Simulation summary

crystal, method, crystal density [g cm⁻³], decomposition energy (negative if stable) [meV per atom], cohesive energy per atom [eV atom⁻¹], DOS at the Fermi level [per eV per atom]
NiAs-type ZrTe, PBE, 7.54, 56, 5.16, 0.37